Computed values

With LDA on r2SCAN+rVV10 geometries, we obtain for a proton bound to O at the 180° domain wall on (100) in tetragonal PbTiO3 (epitaxially strained to SrTiO3 (a and b fixed), charge state q = +1, defect at fractional coordinates (0, 0.5, 0.5) of the non-polar parent cell, one defect per 65 Å² of wall, planar wall motion) (remark: not checked against measurements; may not be converged with the cell's length) a barrier for the same area of wall without the defect of 0.360 eV.